First-principles data

Co3MoNi4(100) surface (space group I4/mmm, No. 139), t_film = 6.9 Å by r2SCAN meta-GGA => net moment 1.0 μB per atom
GaMoO3(010) surface (space group C2/c, No. 15), t_film = 9.1 Å by r2SCAN meta-GGA (remark: not the ground state; doubtful: the cell's symmetry or starting geometry may have kept it from a lower structure) => net moment 0.2 μB per atom
CoMoRh2 (space group Amm2, No. 38) by HSE06 hybrid DFT => net moment 0.4 μB per atom
Co8Mo(001) surface (space group I4/mmm, No. 139), t_film = 7.0 Å by DFT (PBEsol) (remark: doubtful) => net moment 1.1 μB per atom
Pd7Ni5, (100) film, about 11 Å thick by r2SCAN meta-GGA => net moment 0.6 μB per atom
CsFe2PSb (space group Cmcm, No. 63) by HISS => net moment 1.0 μB per atom
C4CrHf2Ti(010) surface (space group C2/m, No. 12), t_film = 7.8 Å by r2SCAN meta-GGA => net moment 0.1 μB per atom
CoNi2Pt(100) surface (space group I4/mmm, No. 139), t_film = 3.6 Å by r2SCAN meta-GGA => net moment 1.1 μB per atom
Br2Cl4Cs2V (space group I4/mmm, No. 139) by r2SCAN meta-GGA => net moment 0.1 μB per atom
BaGdO2 (space group R-3m, No. 166) by HSE06 hybrid DFT => net moment 1.8 μB per atom
Fe2Pt2V, thin (001)-oriented layer, thickness ≈ 8 Å, indexed as {110} in the underlying tetragonal cell, Ni substituted for the outermost Pt by DFT (PBEsol) (remark: doubtful) => net moment 0.8 μB per atom
BaIrO4 (space group C2/c) by vdW-DF-C09 => net moment 0.2 μB per atom
Co4Ni, thin (110)-oriented layer, film thickness ~8 Å, {210}-oriented with respect to the parent cubic axes, Ru in place of the outermost Co by DFT (PBEsol) => net moment 1.4 μB per atom
Co3Cu4 (space group R3, No. 146) by optB88-vdW => net moment 0.6 μB per atom
CrFe2Ir12Ta (space group Pmm2, No. 25) by BEEF-vdW (remark: not the ground state) => net moment 0.5 μB per atom
ErSiTi (space group P4/nmm, No. 129) by r2SCAN meta-GGA => net moment 1.2 μB per atom
Fe5PdPt4 (space group P4/mmm, No. 123) by r2SCAN meta-GGA => net moment 1.8 μB per atom
FeOs2RuAl8 (space group Pm) by DFT-LDA => net moment 0.0 μB per atom
Al3CoCu2(11-20) surface (space group P3m1, No. 156), t_film = 4.1 Å by r2SCAN+rVV10 (remark: doubtful) => net moment 0.3 μB per atom
O4TiV(110) surface (space group Pmc21, No. 26), t_film = 10.4 Å by DFT (PBEsol) => net moment 0.2 μB per atom
Al4Fe5Si(110) surface (space group P4/mmm, No. 123), t_film = 4.0 Å by DFT (PBEsol) => net moment 0.9 μB per atom
SmTe2Tl (space group R-3m, No. 166) by HSE06 hybrid DFT => net moment 1.3 μB per atom
TaCo8 (space group I4/mmm), (110) surface, 10.6 Å film by DFT-LDA => net moment 1.2 μB per atom
BaCrO4Sr(010) surface (space group P21/m, No. 11), t_film = 11.5 Å by DFT (PBEsol) => net moment 0.3 μB per atom